Calculated properties

At the DFT (LDA) level, TiMoCu (P4/nmm) shows a density of states within about 0.4 eV of the Fermi level of 0.609 states/eV per atom.